{"formula": "SrLa2ZnO5", "sg": "#140", "xc": "r2SCAN shifted to the HSE06 gap", "real part of the refractive index at 589 nm with the electric field perpendicular to c": 2.06, "index of refraction for c-polarized light (589 nm)": 2.03}
{"formula": "Na(NH3)2Br", "sg": "#15", "xc": "r2SCAN+rVV10 shifted to the HSE06 gap", "refractive index n for 589 nm light polarised almost normal to the a–b plane": 1.56, "n (λ = 589 nm, E at 6° to a)": 1.59, "index of refraction along b at a wavelength of 589 nm": 1.59}